First-principles data

Task: estimate the DFT (r2SCAN) result for Pb2AlTaO6 in No. 123.
Answer: bulk modulus 199 GPa

Q: What does DFT (r2SCAN) give for Sn4GeSTe4 in R3m (remark: doubtful: it includes the strain energy of another functional's geometry)?
A: The formation energy is -0.22 eV/atom.